{"compound": "Sc3Zr2Bi3", "space_group": "P63/mcm", "system": "(0001) surface", "method": "r2SCAN+rVV10", "workfunction [eV]": 3.17}
{"compound": "Co5 Ir1", "space_group": "P-3m1", "system": "(0001) slab, slab: large", "method": "DFT (r2SCAN)", "ΔE_H* (r2SCAN) [eV]": -0.32, "ΔE_S* (r2SCAN) [eV]": -1.20, "r²SCAN adsorption energy difference ΔE_H* − ΔE_S* [eV]": 0.88}
{"compound": "HgZnGe2O6", "space_group": "C2/c", "method": "DFT (r2SCAN)", "crystallographic density Dx [g/cm3]": 6.64, "formation energy ΔEcp relative to the most competing phases [meV per atom]": 33, "cohesive energy [eV atom⁻¹]": 4.12}
{"compound": "Ag12 Cd5 Se12 Si1 Sn5 Tc1 Te12", "space_group": "C2", "method": "r2SCAN+rVV10", "maximum on-site magnetic moment [μ_B]": 3.16, "saturation magnetization [T]": 0.00, "unsigned degree of spin polarisation at EF [%]": 0.00, "energy of the lowest non-ferromagnetic order relative to the ferromagnetic state [meV per magnetic atom]": -13}
{"compound": "La7Se10", "space_group": "I-4", "method": "DFT (r2SCAN)", "magnetization M [Bohr magnetons per atom]": 0.00}
{"compound": "Sb4 Sc5 Se1", "space_group": "Immm", "method": "DFT (r2SCAN)", "magnetization M [Bohr magnetons per atom]": 0.00}
{"compound": "In7 Se4 Te8 Tl1", "space_group": "P1", "method": "DFT (r2SCAN)", "atomic volume [Å3/atom]": 35.3}
{"compound": "Ag2 As1 Cu1 O4", "space_group": "P1", "method": "r2SCAN+rVV10", "formation energy per atom [eV atom⁻¹]": -0.79}
{"compound": "Gd1 Hg7 P1 S7 Se8 Zn8", "space_group": "Cm", "method": "r2SCAN+rVV10", "remark": "the magnetic order is undecided", "magnetization M [Bohr magnetons per atom]": 0.22}
{"compound": "As5 O14 Sc1", "space_group": "P21", "method": "hybrid DFT (HSE06)", "computed minimum direct band gap [eV]": 4.00}
{"compound": "Co5Zn2GaSi2", "space_group": "P4mm", "method": "DFT (r2SCAN)", "maximum on-site magnetic moment [μ_B]": 0.67, "saturation magnetization [T]": 0.00, "unsigned degree of spin polarisation at EF [%]": 0.00, "energy of the lowest non-ferromagnetic order relative to the ferromagnetic state [meV per magnetic atom]": -13}
{"compound": "Be2 Ge1 O18 Si7", "space_group": "P1", "method": "HSEsol", "computed bandgap energy [eV]": 7.04}